Calculated properties

compound	symmetry	theory	crystallographic density D_x [g/cm^3]	E_hull (compound itself excluded from the hull) [meV per atom]	crystal binding energy relative to isolated atoms [eV atom⁻¹]
tetragonal ordered AlSb0.5As0.5	#115	r2SCAN+rVV10	4.03	37	3.72